According to DFT-PBE, Ti2NCl (P-6m2) has a stiffness matrix element C13 of 50.54 GPa, a stiffness matrix element C33 of 278.2 GPa, a stiffness matrix element C44 of 96.62 GPa, a VRH Poisson's ratio of 0.192, an isotropic aggregate VP of 7.632 km s⁻¹ and a polycrystalline transverse sound velocity of 4.715 km s⁻¹.
At the PBE+D3(BJ) level, trigonal InGaSe2 (P-3m1) shows a stiffness matrix element C13 of 11.33 GPa, a stiffness matrix element C33 of 38.96 GPa, a stiffness matrix element C44 of 9.17 GPa and a VRH Poisson's ratio of 0.262.
At the DFT-PBEsol level, hexagonal GaVC2 (P63mc) shows a stiffness matrix element C13 of 104.6 GPa, a stiffness matrix element C33 of 298.8 GPa, a stiffness matrix element C44 of 36.83 GPa, a VRH Poisson's ratio of 0.354, an isotropic aggregate VP of 7.089 km s⁻¹ and a polycrystalline transverse sound velocity of 3.372 km s⁻¹.
According to PBE+D3(BJ), trigonal Ga4TeSe3 (P3m1) has a stiffness matrix element C13 of 10.69 GPa, a stiffness matrix element C33 of 38.39 GPa and a stiffness matrix element C44 of 9.62 GPa.
At the DFT-PBEsol level, tetragonal Ga2Al3PAs4 (I-4m2) shows a stiffness matrix element C13 of 54.89 GPa, a stiffness matrix element C33 of 111.2 GPa and a stiffness matrix element C44 of 53.97 GPa.
At the DFT-r2SCAN level, Mg2CdZnO4 (P3m1) shows a stiffness matrix element C13 of 94.29 GPa, a stiffness matrix element C33 of 195.9 GPa, a stiffness matrix element C44 of 31.97 GPa, a VRH Poisson's ratio of 0.363, an isotropic aggregate VP of 6.055 km s⁻¹ and a polycrystalline transverse sound velocity of 2.804 km s⁻¹.
According to DFT-PBEsol, rhombohedral ZrSn3S8 (R-3m) has a stiffness matrix element C13 of 18.35 GPa, a stiffness matrix element C33 of 77.54 GPa, a stiffness matrix element C44 of 21.36 GPa and a VRH Poisson's ratio of 0.242.
At the DFT-PBEsol level, hexagonal TaNbN2 (P-6m2) shows a stiffness matrix element C13 of 187.1 GPa, a stiffness matrix element C33 of 672.8 GPa and a stiffness matrix element C44 of 220.2 GPa.